Calculated properties

When GaRh$_4$La$_2$Ge$_3$ (P-4m2) is calculated with DFT-r2SCAN, the phonon energy at 50% accumulation of the 77 K electrical resistivity is 7.6 meV.

When B20 AlPt is calculated with PBEsol + spin-orbit coupling, the phonon energy at 50% accumulation of the 77 K electrical resistivity is 12 meV.

We ran DFT-r2SCAN on D0a Ni$_3$Nb and found that its phonon energy at 50% accumulation of the 77 K electrical resistivity is 19 meV.

When L21 Zn$_2$AuAg is calculated with PBEsol + spin-orbit coupling, the phonon energy at 50% accumulation of the 77 K electrical resistivity is 6.2 meV.

When C15 dysprosium dialuminide is calculated with DFT-r2SCAN, the phonon energy at 50% accumulation of the 77 K electrical resistivity is 14 meV.

We ran DFT-r2SCAN on Heusler SnPd$_2$Y and found that its phonon energy at 50% accumulation of the 77 K electrical resistivity is 3.1 meV.

When the samarium palladium germanide SmPd2Ge2 (I4/mmm, no. 139) is calculated with DFT-r2SCAN, the phonon energy at 50% accumulation of the 77 K electrical resistivity is 9.0 meV.

We ran DFT-r2SCAN on ZnZr$_3$N (Cmcm) and found that its phonon energy at 50% accumulation of the 77 K electrical resistivity is 15 meV.

When Zn$_2$AuRh (P4/mmm) is calculated with PBEsol + spin-orbit coupling, the phonon energy at 50% accumulation of the 77 K electrical resistivity is 12 meV.

We ran DFT-r2SCAN on In$_3$Pd$_2$Ba (Cmcm) and found that its phonon energy at 50% accumulation of the 77 K electrical resistivity is 8.4 meV.

When Ga$_6$Rh$_5$ (Immm) is calculated with DFT-r2SCAN, the phonon energy at 50% accumulation of the 77 K electrical resistivity is 13 meV.

We ran DFT-PBEsol on Ti3P-type Nb3Si (P42/n) and found that its phonon energy at 50% accumulation of the 77 K electrical resistivity is 16 meV.